Computed values

PBEsol run on marcasite-type nickel diselenide, (120) surface plane, NM calculation finished: γ_surf = 0.35 J m-2
r2SCAN run on CaBiTaO5 (space group Pbca), (021) surface finished: γ_surf = 0.73 J m-2
r2SCAN run on Ba-Pd-Ga compound BaPdGa₆ (space group P4/mmm, no. 123), (001) surface plane finished: γ_surf = 0.96 J m-2
r2SCAN run on Nb₃Te₂ (niobium telluride) (space group I4/mmm, no. 139), (001) surface plane finished: γ_surf = 0.07 J m-2
r2SCAN run on Ag₂HgSnTe₄ (silver mercury tin telluride) (space group I4̄, no. 82), (101) surface plane finished: γ_surf = 0.23 J m-2
r2SCAN+rVV10 run on K₂P₂S₆ (space group Immm, no. 71), (100) surface plane finished: γ_surf = 0.23 J m-2
r2SCAN run on Ga-Sn-Bi compound GaSn₂Bi (space group R3m, no. 160), (101̄4) surface plane finished: γ_surf = 0.57 J m-2
r2SCAN run on Mn₃Si₂Se₆ (space group P3̄1c, no. 163), (101̄2) surface plane finished: γ_surf = 0.42 J m-2
r2SCAN+rVV10 run on Hf₃C₂O (space group C2/m, no. 12), (310) surface plane finished: γ_surf = 2.10 J m-2
r2SCAN run on SrCaTi₂O₆ (strontium calcium titanium oxide) (space group Cmcm, no. 63), (001) surface plane finished: γ_surf = 1.21 J m-2
r2SCAN run on MgGe2O5 (space group Pbam), (111) surface finished: γ_surf = 1.15 J m-2
r2SCAN run on Co-Al compound Co₅Al₆ (space group Immm, no. 71), (123) surface plane finished: γ_surf = 2.17 J m-2
r2SCAN run on C49 titanium digermanide, (131) surface plane finished: γ_surf = 1.11 J m-2
r2SCAN+rVV10 run on La2Sn3Bi3 (space group Pmmm), (111) surface (remark: perhaps lowered by a distortion) finished: γ_surf = 0.66 J m-2
r2SCAN run on HfTa₃C₄ (hafnium tantalum carbide) (space group Cmmm, no. 65), (010) surface plane finished: γ_surf = 1.73 J m-2
r2SCAN run on LiYB₁₂ (lithium yttrium boride) (space group Fm3̄m, no. 225), (111) surface plane finished: γ_surf = 2.00 J m-2
r2SCAN run on BaSi₄O₉ (space group P321, no. 150), (202̄1) surface plane finished: γ_surf = 1.33 J m-2
r2SCAN run on Ba₃Nb₂O₈ (barium niobium oxide) (space group R3̄, no. 148), (101̄1) surface plane finished: γ_surf = 0.61 J m-2
r2SCAN run on Tb₇NiI₁₂ (terbium nickel iodide) (space group R3̄, no. 148), (101̄0) surface plane finished: γ_surf = 0.14 J m-2
r2SCAN run on Hf-Au compound HfAu (space group P4/mmm, no. 123), (210) surface plane finished: γ_surf = 1.71 J m-2
r2SCAN+rVV10 run on CBr₃F (tribromofluoromethane) (space group Pnma, no. 62), (201) surface plane finished: γ_surf = 0.10 J m-2
r2SCAN run on Y₃CoO₆ (yttrium cobalt oxide) (space group R3̄, no. 148), (213̄1) surface plane, NM calculation (remark: may be polar) finished: γ_surf = 1.39 J m-2
r2SCAN run on Zr₄SiC₂ (space group Cmcm, no. 63), (001) surface plane finished: γ_surf = 2.04 J m-2
r2SCAN run on Fe13Pt3 (space group Amm2), (011) surface finished: γ_surf = 2.28 J m-2